Calculated properties

When Fe2Sc in Fd-3m is calculated with r2SCAN, the elastic constant (C11) is 181 GPa, the elastic constant (C12) is 78.9 GPa and the elastic constant (C44) is 76.9 GPa.
When HfRb4O4 in P-1 is calculated with r2SCAN, the elastic constant (C24) is 4.0 GPa, the elastic constant (C25) is 4.1 GPa, the elastic constant (C26) is 2.2 GPa, the elastic constant (C34) is -5.1 GPa, the elastic constant (C35) is 0.6 GPa and the elastic constant (C36) is 3.4 GPa.
When Ag2NiO3 in P-3m1 is calculated with r2SCAN+U, the elastic constant (C11) is 213 GPa, the elastic constant (C12) is 115 GPa, the elastic constant (C13) is 140 GPa, the elastic constant (C33) is 224 GPa, the elastic constant (C44) is 10.7 GPa and the elastic constant (C14) is 7.6 GPa.
When PtBaF6 in R-3 is calculated with r2SCAN, the elastic constant (C11) is 79.2 GPa, the elastic constant (C12) is 22.7 GPa, the elastic constant (C13) is 22.5 GPa, the elastic constant (C33) is 116 GPa, the elastic constant (C44) is 20.1 GPa and the elastic constant (C14) is -0.6 GPa.
When HfAg2F7 in C2/c is calculated with r2SCAN, the elastic constant (C11) is 206 GPa, the elastic constant (C12) is 88.2 GPa, the elastic constant (C13) is 40.5 GPa, the elastic constant (C22) is 125 GPa, the elastic constant (C23) is 43.3 GPa and the elastic constant (C33) is 103 GPa.
When Al5Zn2Ti in C2/m is calculated with r2SCAN, the elastic constant (C44) is 65.7 GPa, the elastic constant (C55) is 52.0 GPa, the elastic constant (C66) is 40.2 GPa, the elastic constant (C15) is -32.1 GPa, the elastic constant (C25) is -17.8 GPa and the elastic constant (C35) is -23.7 GPa.
When Cr2PtO6 in Pnnm is calculated with r2SCAN+U, the elastic constant (C44) is 109 GPa, the elastic constant (C55) is 79.1 GPa and the elastic constant (C66) is 91.5 GPa.
We ran r2SCAN on HfP2S6 in P42/m and found that its elastic constant (C16) is -0.5 GPa.